DFT results

When Mn on Hf's site in monoclinic HfO2 (space group P21/c) (in its lowest form at each charge) is calculated with HSE (remark: the supercell may bias an open shell's anisotropy; not checked against measurements), the lowest principal value of the elastic dipole (positive if it expands the crystal) (charge -1, Fermi level at the valence band top) is -6.3 eV, the middle principal value of the elastic dipole (positive if it expands the crystal) (charge -1, Fermi level at the valence band top) is 0.6 eV and the highest principal value of the elastic dipole (positive if it expands the crystal) (charge -1, Fermi level at the valence band top) is 1.7 eV.